{"compound": "CaCuBN", "space_group": "P4/nmm", "system": "Na substitutional on Ca, 1 of 8 replaced", "method": "rev-vdW-DF2", "D(E) averaged from about 0.4 eV below to about 0.4 eV above EF [states/eV per atom]": 0.280}